Formula	Space group	Functional	Average volume per atom [Å³/atom]
FeTa2S6	Cm	r2SCAN+rVV10	18.4